crystal & functional & remark & reaction energy with each species adsorbed separately [eV] \\
\hline
loss of one H atom from adsorbed CHNH to the Mo(321) surface, leaving HCN* and H* & rev-vdW-DF2 & not checked against measurements & -0.79 \\